compound & space group & system & functional & surface energy [J/m2] \\
\hline
corundum-type In2O3 & R-3c & (0001) surface, 12.1 Å film & MACE-MPA-0+D3(BJ) (machine-learned potential) & 1.47 \\